Ti₂Co₃YN₄ [C2/m] | r2SCAN | mean atomic volume: 11.1 Å³ per atom
Fe₂Mg₂Se₅ [C2/m] | r2SCAN | maximum local magnetic moment: 3.58 μ_B | magnetization: 0.00 T | magnetic energy difference ΔE = E_other − EFM (lowest-energy other order): -350 meV per magnetic atom
In₆O₁₀ [P2₁/c] | r2SCAN | formation enthalpy: -1.61 eV per atom
MgNiO2 [Pnnm] | r2SCAN+U | formation enthalpy: -2.05 eV per atom
ZnSrSb₃ [C2/m] | r2SCAN | mass density: 5.90 g/cc | energy above the convex hull of competing phases: 82 meV/atom | atomization energy per atom: 2.65 eV per atom | Fermi-level density of states: 0.20 per eV per atom
Nb₆Ta₂Ge [R-3] | r2SCAN | total magnetic moment per atom: 0.00 μ_B/atom
NbCo₂N₂ [C2/m] | r2SCAN+rVV10 | K0: 250 GPa
CrV₃Zr₄As₄ [P4/mmm] | r2SCAN | total magnetic moment per atom: 0.00 μ_B/atom
NbSn₂Te₆ [P2/m] | r2SCAN+rVV10 | total magnetic moment per atom: 0.00 μ_B/atom
Li17Mg5Mn4N16 [P1] | r2SCANh | formation enthalpy: -0.63 eV per atom
K₂SiC₂₃NPF₁₂ [Pm] | r2SCAN+rVV10 | mass density: 2.29 g/cc | energy above the convex hull of competing phases: 34 meV/atom | atomization energy per atom: 6.32 eV per atom
La2SnO5 [P-1] | r2SCAN+rVV10 | mean atomic volume: 14.4 Å³ per atom
GaCu₅O₄ [P-3m1] | HSE06 | formation enthalpy: -0.78 eV per atom
MoAlFe₂O₆ [R3] | r2SCAN+U | total magnetic moment per atom: 0.00 μ_B/atom
MoCu₂O₃ [P4mm] | r2SCAN | formation enthalpy: -1.33 eV per atom
Cs9(CN)2I7 [P2/m] | r2SCAN | mass density: 4.20 g/cc | energy above the convex hull of competing phases: 36 meV/atom | atomization energy per atom: 3.34 eV per atom
LiSi₂N₃ [P6₁], (0001) surface plane | r2SCAN (remark: may be polar) | surface energy γ: 2.78 J m-2
Fe₂Mn₅S₈ [Aea2] | r2SCAN | stabilisation energy of non-collinear magnetic order with respect to the lowest-energy collinear order: 2.1 meV per magnetic atom | stabilisation energy of non-collinear magnetic order at fixed crystal structure: 1.8 meV per magnetic atom | energy gain of noncoplanar order over the lowest coplanar or collinear state: 0.0 meV per magnetic atom | E(trial's own order) − E(lowest order found, collinear or not): 2.1 meV per magnetic atom | energy of the FM state above the lowest magnetic order (collinear or noncollinear): 344 meV per magnetic atom
HfRu2Te6 [Pbca] | r2SCAN+rVV10 | total magnetic moment per atom: 0.00 μ_B/atom
MoSnO₅ [P-1] | r2SCAN+rVV10 | mean atomic volume: 12.1 Å³ per atom
Mn₂CaGeN₄ [Pc] | r2SCAN | mass density: 5.11 g/cc | energy above the convex hull of competing phases: 107 meV/atom | atomization energy per atom: 4.54 eV per atom | Fermi-level density of states: 0.09 per eV per atom
Sc₂PdO₄ [Pbcn] | r2SCAN | mass density: 5.17 g/cc | energy above the convex hull of competing phases: 156 meV/atom | atomization energy per atom: 6.13 eV per atom
LaTiSbS6 [P21/m] | r2SCAN+rVV10 | theoretical E_gap: 0.71 eV
potassium arsenide (K₃As) [P6₃/mmc] | r2SCAN+rVV10 | total magnetic moment per atom: 0.00 μ_B/atom